Simulation summary

Q: What does r2SCAN+rVV10 give for wurtzite AlN with La on 16.7% of the cation sites ((0001) film at -2% biaxial strain, one quasi-random Al40La8N48 cell, single domain)?
A: The clamped-ion piezoelectric coefficient e33 is -0.73 C/m2, the e33 (internal-strain contribution) is 1.61 C/m2 and the clamped-ion C33 is 426 GPa.

Task: estimate the r2SCAN+rVV10 result for Sc-doped wurtzite AlN with Sc on 8.33% of cation sites ((0001) film, 0% biaxial strain, one Al44Sc4N48 SQS, single-domain).
Answer: clamped-ion piezoelectric coefficient e33 -0.46 C/m2, e33 (internal-strain contribution) 2.21 C/m2 and clamped-ion C33 442 GPa

Q: What does r2SCAN+rVV10 give for polar orthorhombic (Pca21) HfO2 with N on 1.56% of the anion sites and F on 1.56% of the anion sites (zero external stress, Hf32O62NF periodic cell, one domain, index 1 for the long axis and 3 for the polar axis, pointing along P relative to fluorite)?
A: The clamped-ion piezoelectric coefficient e33 is 0.61 C/m2, the e33 (internal-strain contribution) is -1.88 C/m2 and the clamped-ion C33 is 455 GPa.

Q: What does r2SCAN+rVV10 give for wurtzite-type Al0.67Sc0.33N with calcium substituted on 2.08% and hafnium on 2.08% of the cation sites (cell and ions relaxed to zero stress, one Al30Sc16HfCaN48 SQS cell, single ferroelectric domain)?
A: The clamped-ion piezoelectric coefficient e33 is -0.50 C/m2, the e33 (internal-strain contribution) is 3.09 C/m2 and the clamped-ion C33 is 356 GPa.

Q: What does r2SCAN+rVV10 give for Sc-doped wurtzite AlN with Sc on 41.7% of cation sites ((0001) film, -2% biaxial strain, one Al28Sc20N48 SQS, single-domain)?
A: The clamped-ion piezoelectric coefficient e33 is -0.66 C/m2, the e33 (internal-strain contribution) is 2.66 C/m2 and the clamped-ion C33 is 364 GPa.

Task: estimate the r2SCAN+rVV10 result for wurtzite-type Al0.75Sc0.25N with calcium substituted on 4.17% and hafnium on 4.17% of the cation sites (cell and ions relaxed to zero stress, one Al32Sc12Hf2Ca2N48 SQS cell, single ferroelectric domain).
Answer: clamped-ion piezoelectric coefficient e33 -0.50 C/m2, e33 (internal-strain contribution) 2.79 C/m2 and clamped-ion C33 371 GPa

Q: What does r2SCAN+rVV10 give for wurtzite-type GaN with strontium substituted on 4.17% and silicon on 4.17% of the cation sites (cell and ions relaxed to zero stress, one Ga44Sr2Si2N48 SQS cell, single ferroelectric domain)?
A: The clamped-ion piezoelectric coefficient e33 is -0.85 C/m2, the e33 (internal-strain contribution) is 1.61 C/m2 and the clamped-ion C33 is 446 GPa.

Q: What does r2SCAN+rVV10 give for La-doped wurtzite GaN with La on 33.3% of cation sites ((0001) film, +1% biaxial strain, one Ga32La16N48 SQS, single-domain)?
A: The clamped-ion piezoelectric coefficient e33 is -0.97 C/m2, the e33 (internal-strain contribution) is 2.21 C/m2 and the clamped-ion C33 is 302 GPa.

Q: What does r2SCAN+rVV10 give for wurtzite-type AlN with magnesium substituted on 25% and germanium on 25% of the cation sites (cell and ions relaxed to zero stress, one Al24Mg12Ge12N48 SQS cell, single ferroelectric domain)?
A: The clamped-ion piezoelectric coefficient e33 is -0.49 C/m2, the e33 (internal-strain contribution) is 1.76 C/m2 and the clamped-ion C33 is 432 GPa.

Q: What does r2SCAN+rVV10 give for polar orthorhombic (Pca21) HfO2 with Si on 6.25% of the cation sites ((111) film at 0% biaxial strain, one quasi-random Hf30Si2O64 cell, single domain, axis 1 the long one and 3 along the polarization as counted from fluorite)?
A: The clamped-ion piezoelectric coefficient e33 is 0.52 C/m2, the e33 (internal-strain contribution) is -2.54 C/m2 and the clamped-ion C33 is 468 GPa.

Q: What does r2SCAN+rVV10 give for wurtzite-type AlN with magnesium substituted on 8.33% and titanium on 8.33% of the cation sites ((0001) film, 0% biaxial strain, one Al40Mg4Ti4N48 SQS, single-domain)?
A: The clamped-ion piezoelectric coefficient e33 is -0.48 C/m2, the e33 (internal-strain contribution) is 2.31 C/m2 and the clamped-ion C33 is 434 GPa.

Q: What does r2SCAN+rVV10 give for ZrO2 (polar orthorhombic Pca2₁) doped with Sc on 12.5% of the cation sublattice and charge-balanced by vacancies on 3.12% of O sites (unstressed, one Zr28Sc4O62 special quasi-random structure, single-domain, long axis labelled 1, positive 3 along the polarization relative to the fluorite parent phase) (remark: the polar phase is strongly distorted; functionals disagree widely)?
A: The clamped-ion piezoelectric coefficient e33 is 0.51 C/m2 and the e33 (internal-strain contribution) is -0.54 C/m2.